Simulation summary

We ran r2SCAN+SOC on an In-on-Zr substitution (In_Zr) in Zr₄Co₇Ge₆ (Im-3m, No. 229) (1/8 substitution) and found that its near-Fermi-level density of states (DOS, window half-width ≈ 0.4 eV) is 0.512 states/eV per atom.

When Ga4AlN2As3 (Cm) is calculated with vdW-DF-C09, the near-Fermi-level density of states (DOS, window half-width ≈ 0.4 eV) is 0.106 states/eV per atom.

When a Ru-on-Ir substitution (Ru_Ir) in CaIr₂RhAl₄ (R-3m, No. 166) (Ru doping level: 25%) is calculated with HSE06, the near-Fermi-level density of states (DOS, window half-width ≈ 0.4 eV) is 0.184 states/eV per atom.

We ran r²SCAN on a Ni-on-Co substitution (Ni_Co) in Ru₂CoCu₂Al₅ (P4mm, No. 99) (1/4 substitution) (remark: doubtful) and found that its near-Fermi-level density of states (DOS, window half-width ≈ 0.4 eV) is 0.351 states/eV per atom and its net spin magnetic moment per cell is 1.623 μB.

We ran r²SCAN on a neutral Y vacancy defect (Vac_Y) in LaYRh₄Si₄ (P4/mmm, No. 123) (cell size N_atoms = 40) and found that its near-Fermi-level density of states (DOS, window half-width ≈ 0.4 eV) is 0.427 states/eV per atom.

We ran HSE06 on Fe₄Al₃B₂ (P4/mmm, No. 123) and found that its near-Fermi-level density of states (DOS, window half-width ≈ 0.4 eV) is 0.169 states/eV per atom.

When an O-on-C substitution (O_C) (site 1 of 6) in TiHf₄NbC₆ (P3m1, No. 156) (1/24 substitution) is calculated with PBEsol, the near-Fermi-level density of states (DOS, window half-width ≈ 0.4 eV) is 0.205 states/eV per atom.

We ran PBEsol on NbFeNiGa (I-4m2, No. 119) and found that its near-Fermi-level density of states (DOS, window half-width ≈ 0.4 eV) is 0.694 states/eV per atom.

We ran HSEsol on an Ag-on-Mg substitution (Ag_Mg) in MgMnP (P4/nmm, No. 129) (1/8 substitution) and found that its near-Fermi-level density of states (DOS, window half-width ≈ 0.4 eV) is 0.218 states/eV per atom, its spin polarisation near the Fermi level is -54.77 %, its net spin magnetic moment per cell is 32.61 μB and its maximum local spin moment is 3.991 μB.

When Nb substituting for Ti in Ti3Pd (Pm-3n) (1 in 24) is calculated with r2SCAN+SOC, the near-Fermi-level density of states (DOS, window half-width ≈ 0.4 eV) is 1.196 states/eV per atom.

We ran r²SCAN on Sc₂MnAgC (P4/mmm, No. 123) (remark: not the ground state) and found that its near-Fermi-level density of states (DOS, window half-width ≈ 0.4 eV) is 0.499 states/eV per atom, its spin polarisation near the Fermi level is -2.16 % and its maximum local spin moment is 3.245 μB.

We ran r²SCAN on a Zr-on-Sc substitution (Zr_Sc) in LaScP (I4/mmm, No. 139) (Zr doping level: 10%) and found that its near-Fermi-level density of states (DOS, window half-width ≈ 0.4 eV) is 1.100 states/eV per atom.

When an Au-on-Ga substitution (Au_Ga) in Ti₂GaN MAX phase (1/8 substitution) is calculated with MS1, the near-Fermi-level density of states (DOS, window half-width ≈ 0.4 eV) is 0.403 states/eV per atom.

When a neutral Si vacancy defect (Vac_Si) (site 1 of 3) in MoSiC₂ (P1, No. 1) (cell size N_atoms = 24) is calculated with PBEsol (remark: doubtful: it relaxed to a cell whose proportions differ from the given one's by over 8%), the near-Fermi-level density of states (DOS, window half-width ≈ 0.4 eV) is 0.443 states/eV per atom.

We ran r²SCAN on a neutral N interstitial (Nᵢ) in Ta₅Cu₄Ge₄ (P-1, No. 2) (cell size N_atoms = 26) and found that its near-Fermi-level density of states (DOS, window half-width ≈ 0.4 eV) is 0.323 states/eV per atom.

We ran HSE06 on PuPt₅ (F-43m, No. 216) (remark: not the ground state) and found that its near-Fermi-level density of states (DOS, window half-width ≈ 0.4 eV) is 0.884 states/eV per atom, its spin polarisation near the Fermi level is 43.94 % and its maximum local spin moment is 4.612 μB.